DFT results

Compound & Space group & System & Method & Nuclear quadrupole coupling constant (NQCC) of gallium-69 [MHz] & Voronoi spin population of the atom [electrons] \\
\hline
wurtzite GaN & P63mc & Ca on Ga's site next to Mn on Ga's site, charge -1, spin 2, about Cs symmetry, nucleus: Ga with 4 N at 1.94 to 1.95 Å, 3.14 Å from the atom with the most spin, mean of 2 alike & DD-PBE0 on HSE06 geometries & -4.17 & 0.009 \\
β-Ga2O3 & C2/m & Al on Ga's site next to Mg on Ga's site, charge 0, spin 1/2, on the Ga site with 6 O at a mean 2.00 Å and the Ga site with 6 O at a mean 2.00 Å, about C1 symmetry, nucleus: Ga with 4 O at 1.81 to 1.86 Å, 3.23 Å from the atom with the most spin & DD-PBE0 on HSE06 geometries & 17.3 & -0.002 \\